transition-state theory on HSE06-D3(BJ)//r2SCAN+rVV10 predicts that the reaction O-H* + SiMe3(NMe2) → O-SiMe3* + HNMe2 (SiMe3(NMe2) = (dimethylamino)trimethylsilane) on (-111) facet of monoclinic HfO2 bearing 2.3 terminal and 2.3 bridging hydroxyl (OH) groups per square nanometer (lateral cell area 1.31 nm², under 10 Pa of gas) (remark: r2SCAN+rVV10 missed its lab check on sticking probabilities; the reference surface relaxed to a lower form) has a lg(k_rev/s⁻¹), T = 250 °C of -1.2 and a log10 of the reactive uptake coefficient at 250 °C of -3.5. r2SCAN+rVV10 gives the band of the antisymmetric Si-H stretch of SiH2 bonded to Si (one mode per cell) at the reacting site after the step Si2H6(g) → Si2H5* + H* (at the two atoms of one dimer (bare Si and bare Si)) on clean Si(001)-2×1 (2.4 nm² cell) (remark: the product may have lower forms) an average length of the bonds undergoing the stretching vibration of 1.485 Å and a longitudinal interatomic force constant (Cartesian IFC) of the bond of 16.8 eV/Å². harmonic transition-state theory on optB88-vdW//rev-vdW-DF2 predicts that the reaction NiI* → Ni* + I* on Si-terminated NiSi2(111) (remark: the same calculation in rev-vdW-DF2 missed its lab check on barriers) has a log₁₀ of the forward rate constant kf (s⁻¹) at 200 °C of 7.5, a log₁₀ of the forward rate constant kf (s⁻¹) at 300 °C of 8.3, a log₁₀ of the forward rate constant kf (s⁻¹) at 400 °C of 8.9 and a log10(k_rev/s⁻¹) at 300 °C, per site at unit coverages of 8.9. optB88-vdW//rev-vdW-DF2 gives adsorbed HCHO on Mo(321) (remark: the same calculation in rev-vdW-DF2 missed its lab check) an adsorption energy (negative values indicate binding) of -2.46 eV and a formation energy (gas-phase references: CH4, H2O, H2) of -0.20 eV. HSE06 ΔSCF on r2SCAN+rVV10 geometries gives an F atom (bonded to Si of the surface) of reacted F2 (split into F (on Si) and FHO (with OH from the slab, with no bond to the surface)) on non-crystalline SiO2 carrying 4.1 OH per nm² of surface (at a coverage of 0.69/nm²) (remark: not checked against measurements; one small patch, and a learned potential made the glass; the surface is metastable, as it has a lower form; other products may be lower) a F 1s binding energy shift relative to F bonded to F in gas-phase F2 of -4.33 eV. HISS predicts that interstitial H near the interface of amorphous HfO2 on amorphous In2O3 (2.1 Å into the amorphous In2O3 from interface 2, bonded to 1 O at charge +1, bonded to 1 In at charge -1, Fermi level at the VBM of amorphous In2O3, against H2 molecules) (remark: one site in one model; not checked against measurements) has an E_f (q = +1) of -3.95 eV. r²SCAN predicts that Si on Ga's site in ZnInGaO4 in R3m has a Bader charge of the Si atom in charge state +1 of 3.31 e. PBEsol predicts that wurtzite-type GaN with beryllium substituted on 4.17% and tin on 4.17% of the cation sites (no applied stress, one SQS realization with cell contents Ga44Be2Sn2N48) (remark: not checked against measurements) has an a of 3.181 Å and a lattice constant c of 5.182 Å. LC-ωPBE-D3(BJ)/SMD//B3LYP-D4 gives the bond-cleaving attack of HF, accompanied by AcOH, on the Si–N bond of the Si3N4 cluster model Si(NHSiH3)2F-NHSiH3 in water (1 M pre-complexed etchant, +3 explicit H2O, associative route) (remark: this method missed its lab check; in ωB97M-V/SMD it lies below a neighboring minimum, so is no barrier from that side) a Gibbs free energy of the second transition state (H transfer) relative to the separated reactants at 25 °C of 20.5 kJ mol⁻¹. rev-vdW-DF2 predicts that the reaction cyclo[C(CH2CH3)CH2CH2CHCH]* → EtCpH* + H* on Co/Si-terminated CoSi2(110) (EtCpH: 1-ethylcyclopentadiene) (remark: not checked against measurements) has a surface reaction energy ΔE, each adsorbate in its own cell of -0.06 eV. r2SCAN+rVV10//rev-vdW-DF2 predicts that the reaction Ru(acac)3* → Ru(acac)2* + acac* on Ru(0001) precovered with 1.3 acac per nm² (1.59 nm² cell, acac: acetylacetonate) (remark: the same calculation in rev-vdW-DF2 missed its lab check on clean surfaces' barriers; the barrier may be too high, as the path starts above the reactants' lowest state; any barrier to entering the layer is left out; DFT didn't follow the whole path) has a transition-state energy referenced to the vapor-phase reactant of -2.17 eV. DD-RSH-CAM predicts that an Ir dopant on a W site in 2H-tungsten(IV) selenide in P6_3/mmc, no. 194 (remark: a further charge may be stable) has a highest stable defect charge state of 1 e. r2SCAN on r2SCAN+rVV10 geometries predicts that a C atom (bonded to 3 H and C) of intact adsorbed EtSH on pristine RuAl(110) (at a coverage of 1.00/nm²) (remark: at best metastable, as a reacted form is lower) has a Q_Bader of C (ground state) of 0.06 e. r²SCAN predicts that interstitial C next to interstitial C in C in Fd-3m (charge +1, C2h symmetry, local vibrational mode: the 5th highest of 5 found about its light atoms) (remark: the defect has a further local mode, which wasn't calculated) has a harmonic frequency of 1407 1/cm and a harmonic wavenumber for ¹²C → ¹³C isotopic substitution at both C sites of the defect of 1395 1/cm. binary-encounter-Bethe (BEB) theory on Hartree-Fock orbitals with an ωB97M-V threshold predicts that gaseous SbH2(iPr) (name: dihydrido(isopropyl)antimony) (remark: not checked against measurements) has a maximum total electron-impact ionization cross section of 13.6 Å² and a position of the maximum in the electron ionisation cross-section of 66 eV. ωB97M-V//ωB97X-D3(BJ) predicts that the removal of one fluorine atom from an isolated CrO2F2 molecule to leave CrO2F (remark: not checked against measurements; unsure, as CCSD(T) disagrees; the double hybrid and the other functionals disagree) has a ΔE_diss(0 K) of 4.06 eV. r²SCAN predicts that interstitial Ga in α-gallium mononitride (charge-state-specific ground-state geometry) (remark: not checked against measurements) has a relaxation volume for q = +2, EF at the VBM of 18.7 Å^3, a ΔV_rel (q = +2, EF = EC) of 30.1 Å^3, a dΔE_f/dε for (001) in-plane biaxial strain (positive in tension), q = +2, εF = 0 at the VBM of -335 meV/% and a slope of defect formation energy vs. tensile strain, uniaxial stress along [100], charge +2, Fermi level at the valence band edge of -113 meV/%. ωB97X-D3(BJ) predicts that the product-side complex on the gas-phase ligand-exchange pathway from NbF5 + Zn(C2H5)2 to Nb(C2H5)F4 + Zn(C2H5)F (S = 0) has a S_rel (298 K, 1 bar, separated reactants as zero) of -165.4 J/(mol K), a r(F-Zn) for the shorter additional inter-reactant bond of 2.13 Å, a Mayer bond order of the shorter additional F-Zn bond between the two reactants of 0.22, a F···Zn separation in the longer of the additional bonds joining the reactants of 2.16 Å, a MBO(F–Zn) for the longer additional inter-reactant bond of 0.21 and an overall charge on the first reactant's atoms by Hirshfeld (stockholder) partitioning of -0.26 e. r²SCAN predicts that a Ga atom (bonded to 4 O; 3.39 Å from the defect) at an O vacancy holding one H (charge -1; as H on metal; the missing O was bonded to 3 Ga; nearest metals Ga at 1.8 Å, Ga at 2.0 Å, Ga at 2.3 Å, In at 2.8 Å and Ga at 2.9 Å) in amorphous indium gallium zinc oxide with an atomic ratio of In:Ga:Zn = 1:4:1 (remark: not checked against measurements; a learned potential made the glass; metals trap two of the electrons, and in HSE06 such forms are almost never as stable as charge +1; includes a lasting rearrangement of the glass; without the cell's charged background, about 0.2 eV higher per unit of positive charge; with the core hole its sign may differ) has an initial-state Ga 1s core-level binding energy shift relative to the Ga average in the defect-free film of -0.07 eV and an initial-state chemical shift of the Ga 1s XPS binding energy from the same atom's defect-free value of -0.02 eV. RPBE on rescaled rev-vdW-DF2 geometries gives Ge in place of one Si atom 0.5 Å below the Si-terminated tetragonal MoSi2(112) surface (remark: the same calculation in rev-vdW-DF2 missed its lab check on pure metals) a formation energy of substitutional Ge on the Si site (referenced to the elemental solids) of 0.08 eV and a segregation energy relative to the equivalent site 4.4 Å below the surface (negative if this site is favored) of -0.58 eV. B2GP-PLYP-D3(BJ)//ωB97X-D3(BJ) gives the gas-phase dissociative ionization e⁻ + SiH(NHtBu) → SiH⁺ + NHtBu + 2 e⁻ (remark: not checked against measurements) a 0 K thermochemical threshold energy of 12.18 eV. HISS gives self-trapped holes (a peroxide at charge +2) in amorphous In-Ga-Zn oxide (In:Ga:Zn = 1:1:2) (on atoms within a few Å of an O site at the top of the valence band, originally bonded to Ga at 1.84 Å, Zn at 1.91 Å, Zn at 1.97 Å) (remark: a learned potential made the glass; not checked against measurements, and a related check on crystals missed; one site in one model) a transition level ε(+2/0) measured down from the CBM of 2.20 eV and a transition level ε(+2/0) measured from the VBM of 1.12 eV. transition-state theory on rev-vdW-DF2//r2SCAN+rVV10 predicts that MoOCl4 adsorbed on a full inhibitor layer of pyridine (bound by pyridine → C5H4N* + ½ H2; 4.5 per nm²) on pristine TiN(100) (lateral cell area 1.78 nm², under 10 Pa of gas) (remark: not checked against measurements; each molecule is taken to wait as the bound ion; the adsorbed precursor is ionized, so this holds only at about one per cell; with estimated vibrations) has a log10 of the equilibrium fractional coverage of the molecular (non-dissociated) precursor state at 400 °C, ignoring its reactions of 0.0. PBE0-D3(BJ)/SMD//B3LYP-D4 gives the aqueous cleavage of the Si-H bond of Si(OSiH3)3-H (a cluster model of silicon's native oxide) by HF with acetic acid (1 M pre-complexed etchant, +3 explicit H2O, associative route) (remark: this method missed its lab check) a Gibbs energy of activation at 25 °C taken as the largest increase from the reactants or any preceding minimum of 76.9 kJ mol⁻¹ and a log10 k (Eyring, per bond, k in s⁻¹, 25 °C, 1 M preassociated etchant) of -0.7. ωB97M-V/C-PCM//B3LYP-D4 gives the aqueous cleavage of the Si-Sb bond of SiH2(OH)-SbH2 (a cluster model of antimony-doped silicon) by HF (3 additional explicit H₂O, etchant at 1 mol L⁻¹, associative reaction path) (remark: this method missed its lab check) a Gibbs energy of activation at 25 °C taken as the largest increase from the reactants or any preceding minimum of 61.4 kJ mol⁻¹ and a lg(k/s⁻¹) per bond from Eyring theory at 25 °C and c(etchant) = 1 mol/L of 2.0. r2SCAN-D4//PBE0-D3(BJ) predicts that the gas-phase reaction HfCl3(NHMe) → HfCl3 + NHMe (remark: not checked against measurements) has a ΔH_diss(298 K) of the bond of 402.5 kJ mol⁻¹. r2SCAN+rVV10 predicts that HfCl4 adsorbed on bare Ni(111) (coverage 1.20 per nm², intact) has a shortest interfacial Hf-Ni bond, adsorbate Hf to substrate Ni of 2.28 Å, a shortest interfacial Cl-Ni bond, adsorbate Cl to substrate Ni of 2.41 Å and a largest Hf-Cl bond length change upon adsorption of 0.177 Å. RPBE gives Sn at the Mo(110)/TiN(001) coincidence interface (0.84 nm² of interface per solute atom, surface cell ratio 12:10, relative rotation 26.2°, residual TiN strain -1.9% / -4.1%) (remark: not checked against measurements; an idealized interface, with no sites tried inside the TiN) a solute segregation energy to the lowest-energy site from a substitutional site in bulk Mo (negative if bound) of -0.61 eV. rev-vdW-DF2 predicts that IrH(CO)3* → Ir(CO)3* + H* on Ir(111) has an Ir–H distance in the transition state, breaking bond of 2.63 Å, a magnitude of the imaginary frequency at the transition state in the rigid-slab approximation of 209 1/cm, a net charge on the adsorbate at the saddle point (Bader partitioning) of 0.01 e and a ZPE correction to the forward barrier of -0.05 eV. r²SCAN predicts that an O atom (neighbours Zn at 2.00 Å (which has 4 O), In at 2.08 Å (5 O), Zn at 2.10 Å (4 O), In at 2.13 Å (6 O); 3.52 Å from the defect) at interstitial H (charge -1; as H on metal; nearest metals Zn at 1.7 Å, In at 2.0 Å, In at 2.6 Å, Zn at 3.0 Å and Ga at 3.1 Å) in amorphous indium gallium zinc oxide with an atomic ratio of In:Ga:Zn = 5:1:6 (remark: not checked against measurements; a learned potential made the glass; usually not the lowest form at this charge; without the cell's charged background, about 0.2 eV higher per unit of positive charge; with the core hole its sign may differ) has an initial-state O 1s core-level binding energy shift relative to the O average in the defect-free film of 0.33 eV and an initial-state chemical shift of the O 1s XPS binding energy from the same atom's defect-free value of 0.47 eV. B3LYP-D4/C-PCM predicts that the intermediate in the aqueous oxidation of the Si-Ge bond of SiHF2-GeH3 (a cluster model of SiGe) by HO2⁻ (3 further explicit waters, etchant at 1 mol/L, multistep oxidation; at this point: adduct) has a Si–Ge distance to the leaving group of 2.414 Å, a Si–O distance to the incoming group of 1.797 Å and a ∠(new bond, bond to LG) of 86 deg. optB88-vdW//r2SCAN+rVV10 predicts that the reaction benzotriazole → C6H5N3* (with its ring open) on clean (110) facet of W (lateral cell area: 1.13 nm²) (remark: r2SCAN+rVV10 missed its lab check on barriers) has an activation barrier from the adsorbed state of 0.05 eV and an ETS − E(separated reactants) of -3.37 eV.